Calculated properties

Crystal & Symmetry & System & Method & Remark & Work function [eV] & expt. \\
\hline
BaIr$_2$Sn$_2$ & - & (010)-oriented film, about 12 Å thick, orientation given in the ordered crystal's axes, with lead in place of the outermost tin & r2SCAN meta-GGA & - & 3.7 & - \\
CaCo$_4$Sn$_6$ & - & (001)-oriented film, about 9 Å thick, orientation given in the ordered crystal's axes, with lead in place of the outermost tin & DFT (PBEsol) & - & 4.3 & - \\
Li$_4$BaBi$_2$(10$\bar{1}$0) & R$\bar{3}$m & 4.2 Å thick & r²SCAN+D3(BJ) & doubtful: the cells may differ in a second way, such as a distortion that only some of them made, so their differences needn't come from the stated change & 2.5 & - \\
Ni$_2$Si (dinickel silicide) & Pmmn & (010) slab, 3.8 Å thick & r2SCAN meta-GGA & - & 5.0 & Ni2Si (Pnma): work function = 4.94 eV \\
Ti$_5$Ru$_6$As & - & (001)-oriented film, about 13 Å thick, orientation given in the ordered crystal's axes, with hafnium in place of the outermost titanium & SG4 & - & 4.3 & - \\
YSc$_4$Pd$_5$(101) & P4/mmm & 13.0 Å thick & r2SCAN meta-GGA & - & 3.6 & - \\
Nb3V & Fm-3m & (110) surface, 9.1 Å film & optB88-vdW & - & 4.2 & - \\
Nb$_4$Sn$_3$(101) & I4/mmm & 3.5 Å thick & r2SCAN meta-GGA & - & 3.7 & - \\